Computed values

compound	space group	case	measured	theory	remark	result
ScCoC	P42/mmc	spins alternating (100) planes	-	r²SCAN	doubtful: it includes the strain energy of another functional's geometry	energy relative to the ferromagnetically initialized state -20.37 meV per Co atom
zincblende SiC	-	+2% biaxial strain in the (111) plane	unstrained SiC (zincblende, F-43m): electron mass = 0.31 m_e	AM05	-	conduction-band effective mass 0.29 m_0